Within PBEsol, the (110) surface of tetragonal WPtNi (I4mm, No. 107) (3.8 Å thick film) is found to have a surface energy γ of 2.82 J/m².
Within SOGGA, the point defect V_Cd^{0} (site 2 of 3) in monoclinic ordered Cd0.6Hg0.4Te (Cm, No. 8) (supercell size: 30 atoms) is found to have a calculated maximum gap around the Fermi energy of 0.210 eV and a calculated E_gap (HOMO-LUMO) of 0.000 eV.
triclinic MnFe4 (P-1, No. 2) was studied in BEEF-vdW, where its DOS within ~0.4 eV of EF equals 1.035 states/eV per atom, its spin polarization ratio near the Fermi energy equals 39.71 % and its maximum local spin moment equals 2.196 μ_B.
Within r2SCAN+SOC, the point defect V_Y^{0} in hexagonal Mg3Y3Au2Ga (P-62m, No. 189) (27-atom supercell, elemental reference states) (remark: doubtful: it includes the strain energy of another functional's geometry) is found to have a formation enthalpy of 2.88 eV.
trigonal V2Ru (P-3m1, No. 164) was studied in r2SCAN, where its ΔEf equals -0.28 eV atom⁻¹.
The (10-10) surface of hexagonal YCu3Ga2 (P63/mmc, No. 194) (10.6 Å thick film) was studied in PET-OMAD-S (machine-learned potential), where its surface energy γ equals 1.61 J/m².
The (010) surface of monoclinic IrPtGe2 (P21/m, No. 11) (7.4 Å thick film) was studied in r2SCAN, where its electron work function equals 4.81 eV.
Within LDA, the (010) surface of orthorhombic CsH2I (Pmmn, No. 59) (11.1 Å thick film) is found to have an electron affinity χ of 1.53 eV.
The point defect V_Ag^{0} (site 3 of 4) in orthorhombic Ag5In2Sn (Pmmm, No. 47) (supercell size: 32 atoms) was studied in r2SCAN, where its average outward displacement of the defect's nearest neighbors equals -0.053 Å and its maximum host-atom displacement Δr_max equals 0.213 Å.
Within PBEsol, the point defect V_Cl^{0} (site 1 of 2) in rhombohedral RbYIn2Cl6 (R3, No. 146) (supercell size: 30 atoms) is found to have a total spin moment ms of the cell of 1 μ_B and a maximum local spin moment of 0.152 μ_B.
The point defect Rh_V in hexagonal vanadium monoselenide (P63/mmc, No. 194) (on 1 of 18 sublattice sites) was studied in PBEsol (remark: not the ground state), where its substitution energy equals 0.43 eV.
The point defect Au_Pt in FeSi-type PtAl (on 1 of 32 sublattice sites) was studied in r2SCAN+SOC, where its DOS within ~0.4 eV of EF equals 0.152 states/eV per atom.